Relaxed structures from a DFT study of an ordered monolayer of the sulfonic acid C6H6O3S (R-SO3H → RSO3* + ½ H2, R = phenyl) on bare Ag(111)

They can include metastable forms, forms that only their symmetry keeps from distorting, and reference structures, such as a clean host or a free molecule. Many lattices were held, and may come from another functional. Learned potentials proposed many of the starting structures, and made any amorphous part.

A slab (24 Ag, 12 C, 10 H, 6 O and 2 S atoms), relaxed in rev-vdW-DF2 with the first 12 atoms held:
54
Lattice="-8.6477 0 0 0 -4.9927 0 0 0 36" pbc="T T F"
Ag -5.765 -3.328 1
Ag -2.882 -3.328 1
Ag 0 -3.328 1
Ag -7.206 -0.832 1
Ag -4.324 -0.832 1
Ag -1.441 -0.832 1
Ag -7.206 -4.161 3.354
Ag -4.324 -4.161 3.354
Ag -1.441 -4.161 3.354
Ag -5.765 -1.664 3.354
Ag -2.883 -1.664 3.354
Ag 0 -1.664 3.354
Ag -7.208 -2.508 5.733
Ag -4.324 -2.508 5.731
Ag -1.439 -2.505 5.736
Ag -5.764 -0.012 5.732
Ag -2.881 -0.011 5.733
Ag -0.001 -0.009 5.735
Ag -5.746 -3.36 8.055
Ag -0.022 -3.357 8.067
Ag -2.881 -3.324 8.055
Ag -4.343 -0.864 8.056
Ag -1.423 -0.86 8.067
Ag -7.21 -0.827 8.055
O -2.881 -3.569 10.346
O -5.967 -3.205 10.341
O -7.213 -1.073 10.343
O -4.121 -0.711 10.343
O -8.434 -3.213 10.358
O -1.654 -0.712 10.356
S -2.892 -4.991 10.749
S -7.198 -2.495 10.748
C -2.895 -4.983 12.521
C -7.191 -2.485 12.52
H -5.851 -4.173 12.648
H -1.539 -3.302 12.611
H -8.535 -0.795 12.612
H -4.245 -1.67 12.651
C -2.113 -4.035 13.186
C -6.438 -3.439 13.207
C -7.965 -1.531 13.186
C -3.652 -0.94 13.209
C -2.099 -4.041 14.581
C -6.456 -3.428 14.603
C -7.974 -1.535 14.581
C -3.63 -0.931 14.605
H -1.498 -3.299 15.112
H -8.568 -0.788 15.113
H -5.87 -4.17 15.15
H -4.219 -1.67 15.153
C -2.857 -4.98 15.288
C -7.22 -2.479 15.287
H -2.845 -4.976 16.382
H -7.23 -2.474 16.381

A slab (24 Ag, 12 C, 10 H, 6 O and 2 S atoms), relaxed in rev-vdW-DF2 with the first 12 atoms held:
54
Lattice="-1.4413 7.4891 0 -5.7651 0 0 0 0 36" pbc="T T F"
Ag -5.765 1.664 1
Ag -2.882 1.664 1
Ag -4.324 4.161 1
Ag -1.441 4.161 1
Ag -5.765 6.657 1
Ag -2.882 6.657 1
Ag -4.324 0.832 3.354
Ag -1.441 0.832 3.354
Ag -5.765 3.329 3.354
Ag -2.883 3.329 3.354
Ag -4.324 5.825 3.354
Ag -1.441 5.825 3.354
Ag -5.737 0.037 5.73
Ag -2.868 0.036 5.719
Ag -4.304 2.529 5.744
Ag -1.419 2.514 5.726
Ag -5.737 5.028 5.719
Ag -2.863 5.018 5.712
Ag -1.427 4.191 8.006
Ag -2.851 6.678 8.003
Ag -5.74 1.667 8.09
Ag -2.863 1.714 8.071
Ag -4.281 4.202 8.064
Ag -5.761 6.671 8.064
O -3.083 6.764 10.25
O -1.199 4.122 10.251
O -2.841 1.428 10.38
O -5.774 1.971 10.406
O -4.488 4.067 10.378
O -5.557 6.821 10.383
S -5.759 3.411 10.745
S -4.282 7.482 10.738
H -2.151 2.742 12.443
C -5.901 3.512 12.508
H -2.182 6.552 12.455
C -4.158 7.415 12.504
H -4.684 0.783 12.774
H -3.923 4.318 12.787
C -1.342 3.103 13.084
C -2.991 6.921 13.092
C -3.787 0.399 13.269
C -4.843 3.994 13.276
C -1.48 3.174 14.469
C -2.9 6.902 14.485
C -3.678 0.376 14.659
C -4.999 4.063 14.663
H -2.413 2.85 14.931
H -1.997 6.505 14.956
H -4.504 0.754 15.267
C -6.193 3.652 15.257
H -4.185 4.455 15.275
C -3.958 7.374 15.265
H -6.309 3.71 16.343
H -3.88 7.36 16.356

A slab (24 Ag, 12 C, 10 H, 6 O and 2 S atoms), relaxed in rev-vdW-DF2 with the first 12 atoms held:
54
Lattice="-8.6477 0 0 0 -4.9927 0 0 0 36" pbc="T T F"
Ag -5.765 -3.328 1
Ag -2.882 -3.328 1
Ag 0 -3.328 1
Ag -7.206 -0.832 1
Ag -4.324 -0.832 1
Ag -1.441 -0.832 1
Ag -7.206 -4.161 3.354
Ag -4.324 -4.161 3.354
Ag -1.441 -4.161 3.354
Ag -5.765 -1.664 3.354
Ag -2.883 -1.664 3.354
Ag 0 -1.664 3.354
Ag -7.209 -2.494 5.736
Ag -4.315 -2.516 5.733
Ag -1.453 -2.519 5.732
Ag -8.64 -0.019 5.732
Ag -5.774 -0.02 5.733
Ag -2.885 0 5.733
Ag -5.744 -3.347 8.018
Ag -0.029 -3.348 8.029
Ag -4.35 -0.86 8.027
Ag -1.421 -0.861 8.015
Ag -2.886 -3.34 8.149
Ag -7.21 -0.869 8.144
O -8.434 -3.263 10.29
O -5.964 -3.27 10.277
O -4.11 -0.933 10.286
O -1.64 -0.928 10.273
O -2.884 -3.804 10.517
O -7.208 -0.397 10.497
S -7.195 -3.937 10.755
S -2.871 -0.266 10.759
H -1.564 -2.25 12.369
H -5.896 -1.971 12.397
C -7.19 -3.698 12.512
C -2.866 -0.531 12.512
H -8.493 -0.392 12.844
H -4.18 -3.852 12.873
C -2.137 -1.602 13.039
C -6.466 -2.634 13.056
C -3.631 -4.682 13.321
C -7.949 -4.558 13.306
C -6.496 -2.446 14.44
C -2.17 -1.814 14.418
C -3.661 -4.914 14.696
C -7.977 -4.352 14.686
H -1.602 -2.645 14.843
H -5.931 -1.622 14.879
C -2.929 -0.979 15.244
H -4.254 -4.255 15.336
C -7.25 -3.3 15.251
H -8.565 -0.032 15.314
H -7.271 -3.144 16.333
H -2.951 -1.155 16.323

A slab (28 Ag, 12 C, 10 H, 6 O and 2 S atoms), relaxed in rev-vdW-DF2 with the first 14 atoms held:
58
Lattice="-10.089 -2.4964 0 0 -4.9927 0 0 0 36" pbc="T T F"
Ag -7.206 -5.825 1
Ag -4.324 -5.825 1
Ag -8.648 -3.328 1
Ag -5.765 -3.328 1
Ag -2.882 -3.328 1
Ag 0 -3.328 1
Ag -1.441 -0.832 1
Ag -8.648 -6.657 3.354
Ag -7.206 -4.161 3.354
Ag -4.324 -4.161 3.354
Ag -1.441 -4.161 3.354
Ag -5.765 -1.664 3.354
Ag -2.883 -1.664 3.354
Ag 0 -1.664 3.354
Ag -8.68 -5.003 5.714
Ag -5.778 -5.004 5.715
Ag -2.902 -5.002 5.743
Ag -7.228 -2.517 5.709
Ag -4.343 -2.51 5.731
Ag -1.466 -2.504 5.743
Ag -0.026 -0.012 5.731
Ag -7.237 -5.856 8.036
Ag -4.372 -5.82 8.055
Ag -8.651 -3.362 8.052
Ag -5.827 -3.363 8.053
Ag -2.899 -3.348 8.08
Ag -0.014 -3.321 8.053
Ag -1.489 -0.852 8.083
O -9.998 -6.056 10.348
O -4.461 -6.062 10.354
O -8.804 -3.218 10.374
O -5.662 -3.222 10.375
O -3.189 -3.181 10.378
O -1.188 -0.675 10.38
S -10.025 -2.484 10.771
S -4.439 -2.491 10.772
C -10.036 -7.435 12.542
C -4.429 -2.456 12.543
H -1.367 -3.308 12.576
H -3.017 -0.818 12.584
H -8.625 -4.062 12.727
H -5.832 -4.082 12.72
C -0.772 -4.003 13.175
C -3.61 -1.518 13.18
C -5.211 -3.363 13.258
C -9.251 -3.344 13.262
C -0.797 -3.971 14.568
C -3.584 -1.493 14.574
C -9.289 -3.299 14.657
C -5.173 -3.325 14.653
H -1.429 -3.237 15.075
H -2.956 -0.759 15.084
H -8.684 -4 15.235
H -5.775 -4.032 15.228
C -0.012 -4.863 15.307
C -4.365 -2.392 15.308
H -0.034 -4.829 16.4
H -4.342 -2.365 16.401

A slab (28 Ag, 12 C, 10 H, 6 O and 2 S atoms), relaxed in rev-vdW-DF2 with the first 14 atoms held:
58
Lattice="-5.7651 -4.9927 0 1.4413 -7.4891 0 0 0 36" pbc="T T F"
Ag -4.324 -10.818 1
Ag -2.882 -8.321 1
Ag 0 -8.321 1
Ag -4.324 -5.825 1
Ag -1.441 -5.825 1
Ag -2.882 -3.328 1
Ag 0 -3.328 1
Ag -4.324 -9.153 3.354
Ag -1.441 -9.153 3.354
Ag -2.883 -6.657 3.354
Ag 0 -6.657 3.354
Ag -4.324 -4.161 3.354
Ag -1.441 -4.161 3.354
Ag 0 -1.664 3.354
Ag -2.917 -9.964 5.728
Ag -4.345 -7.471 5.737
Ag -1.481 -7.48 5.71
Ag 1.425 -7.477 5.721
Ag -2.921 -4.979 5.725
Ag -0.025 -4.983 5.705
Ag -1.473 -2.495 5.699
Ag -4.361 -10.833 8.046
Ag -0.038 -8.31 8.031
Ag -1.461 -5.832 8.005
Ag -2.921 -3.287 8.039
Ag -0.058 -3.298 8.014
Ag -2.894 -8.295 8.107
Ag -4.387 -5.819 8.113
O -4.492 -10.567 10.336
O -1.691 -5.772 10.263
O -2.776 -3.546 10.325
O 0.189 -3.348 10.276
O -3.131 -8.521 10.468
O -4.133 -5.592 10.482
S -4.437 -9.153 10.763
S -2.825 -4.958 10.76
C -4.62 -9.163 12.525
C -2.612 -4.936 12.517
H -5.088 -7.055 12.571
H -2.154 -7.046 12.569
H -4.231 -11.275 12.692
H -2.979 -2.819 12.675
C -4.434 -10.349 13.234
C -4.925 -7.958 13.165
C -2.299 -6.137 13.16
C -2.77 -3.742 13.22
C -2.178 -6.139 14.547
C -4.519 -10.316 14.627
C -5.009 -7.944 14.556
C -2.648 -3.763 14.61
H -1.941 -7.072 15.066
H -5.238 -7.009 15.072
H -4.369 -11.236 15.197
H -2.774 -2.836 15.175
C -4.795 -9.116 15.286
C -2.362 -4.958 15.271
H -4.864 -9.098 16.377
H -2.263 -4.967 16.36

A slab (28 Ag, 12 C, 10 H, 6 O and 2 S atoms), relaxed in rev-vdW-DF2 with the first 14 atoms held:
58
Lattice="-10.089 -2.4964 0 0 -4.9927 0 0 0 36" pbc="T T F"
Ag -7.206 -5.825 1
Ag -4.324 -5.825 1
Ag -8.648 -3.328 1
Ag -5.765 -3.328 1
Ag -2.882 -3.328 1
Ag 0 -3.328 1
Ag -1.441 -0.832 1
Ag -8.648 -6.657 3.354
Ag -7.206 -4.161 3.354
Ag -4.324 -4.161 3.354
Ag -1.441 -4.161 3.354
Ag -5.765 -1.664 3.354
Ag -2.883 -1.664 3.354
Ag 0 -1.664 3.354
Ag -8.673 -5.011 5.712
Ag -5.79 -5.016 5.734
Ag -2.924 -5.004 5.75
Ag -0.038 -5 5.712
Ag -7.227 -2.512 5.709
Ag -4.346 -2.509 5.745
Ag -1.477 -2.514 5.729
Ag -5.82 -3.376 8.035
Ag -8.688 -3.35 8.037
Ag -1.466 -0.822 8.034
Ag -7.276 -5.84 8.057
Ag -4.35 -5.837 8.11
Ag -0.013 -3.357 8.055
Ag -2.937 -3.347 8.105
O -5.878 -3.16 10.311
O -1.401 -1.039 10.31
O -7.183 -6.064 10.38
O -4.716 -5.978 10.433
O -2.569 -3.21 10.424
O -0.101 -3.133 10.382
S -1.351 -2.446 10.776
S -5.933 -1.754 10.778
H -4.556 -3.511 12.534
C -1.323 -2.326 12.543
C -5.967 -1.876 12.545
H -2.729 -0.686 12.53
H -9.989 -6.428 12.774
H -7.392 -5.264 12.773
C -5.163 -2.845 13.153
C -2.127 -1.357 13.15
C -6.772 -6.003 13.287
C -0.522 -3.194 13.286
C -5.168 -2.937 14.544
C -2.127 -1.266 14.541
C -6.766 -6.112 14.679
C -0.535 -3.089 14.678
H -2.748 -5.506 15.032
H -4.547 -3.689 15.036
H -10.007 -6.263 15.273
H -7.385 -5.435 15.273
C -5.964 -2.077 15.305
C -1.337 -2.131 15.304
H -5.961 -2.157 16.395
H -1.346 -2.054 16.394

A slab (16 Ag, 6 C, 5 H, 3 O and 1 S atoms), relaxed in rev-vdW-DF2 with the first 8 atoms held:
31
Lattice="2.8826 4.9927 0 -2.8826 4.9927 0 0 0 36" pbc="T T F"
Ag 0 1.664 1
Ag -1.441 4.161 1
Ag 1.441 4.161 1
Ag 0 6.657 1
Ag 0 3.329 3.354
Ag -1.441 5.825 3.354
Ag 1.441 5.825 3.354
Ag 0 8.321 3.354
Ag -1.441 2.496 5.694
Ag 1.436 2.492 5.698
Ag -2.877 4.992 5.696
Ag 0 5 5.694
Ag 0.01 1.646 8.028
Ag -1.431 4.18 8.013
Ag 1.441 4.161 8.009
Ag -0.015 6.658 8.022
O -1.112 3.907 10.325
O 0.097 7.083 10.323
O -0.382 1.547 10.36
S -1.429 2.523 10.744
C -1.463 2.54 12.516
H -1.492 4.695 12.627
H 1.442 5.373 12.632
C -1.507 3.76 13.192
C 1.404 6.31 13.193
C -1.564 3.749 14.588
C 1.347 6.316 14.586
H -1.597 4.697 15.13
H 1.335 5.367 15.127
C 1.303 7.529 15.282
H 1.259 7.527 16.373

A slab (16 Ag, 6 C, 5 H, 3 O and 1 S atoms), relaxed in rev-vdW-DF2 with the first 8 atoms held:
31
Lattice="-5.7651 0 0 0 -4.9927 0 0 0 36" pbc="T T F"
Ag -2.882 -3.328 1
Ag 0 -3.328 1
Ag -4.324 -0.832 1
Ag -1.441 -0.832 1
Ag -4.324 -4.161 3.354
Ag -1.441 -4.161 3.354
Ag -2.883 -1.664 3.354
Ag 0 -1.664 3.354
Ag -5.763 -4.988 5.715
Ag -2.883 -4.974 5.734
Ag -4.313 -2.478 5.729
Ag -1.451 -2.481 5.724
Ag 0 -3.324 8.029
Ag -1.417 -0.832 8.044
Ag -2.884 -3.295 8.071
Ag -4.346 -0.83 8.06
O -2.85 -3.565 10.407
O -4.108 -0.685 10.368
O -1.628 -0.712 10.355
S -2.856 -0.005 10.781
C -2.855 -0.048 12.555
H -4.442 -3.578 12.685
H -1.262 -1.497 12.65
C -3.77 -4.237 13.241
C -1.965 -0.889 13.224
C -3.79 -4.284 14.633
C -1.996 -0.923 14.62
H -4.494 -3.654 15.184
H -1.307 -1.578 15.158
C -2.906 -0.129 15.322
H -2.924 -0.157 16.414

A slab (16 Ag, 6 C, 5 H, 3 O and 1 S atoms), relaxed in rev-vdW-DF2 with the first 8 atoms held:
31
Lattice="-5.7651 0 0 0 -4.9927 0 0 0 36" pbc="T T F"
Ag -2.882 -3.328 1
Ag 0 -3.328 1
Ag -4.324 -0.832 1
Ag -1.441 -0.832 1
Ag -4.324 -4.161 3.354
Ag -1.441 -4.161 3.354
Ag -2.883 -1.664 3.354
Ag 0 -1.664 3.354
Ag -2.865 -4.987 5.724
Ag -0.007 -4.97 5.735
Ag -4.32 -2.487 5.715
Ag -1.441 -2.477 5.721
Ag -2.926 -3.317 8.035
Ag -4.321 -0.816 8.044
Ag -5.756 -3.328 8.058
Ag -1.457 -0.796 8.082
O -0.642 -1.974 10.008
O -2.297 -3.772 10.211
S -1.686 -2.604 10.913
H -5.244 -4.484 10.961
O -2.642 -1.646 11.421
C -5.472 -4.178 11.985
C -0.744 -3.281 12.255
H -3.909 -0.389 12.829
C -4.721 -4.685 13.044
C -1.049 -2.882 13.557
H -1.86 -2.173 13.73
C -5.017 -4.295 14.354
C -0.293 -3.401 14.611
H -4.425 -4.694 15.182
H -0.517 -3.095 15.635
